Computed values

Calculations on gaseous Mg(allyl)2 (name: bis(allyl)magnesium) with ωB97M-V//ωB97X-D3(BJ) yield a positive-ion energy change on relaxing from the neutral's geometry of -0.48 eV.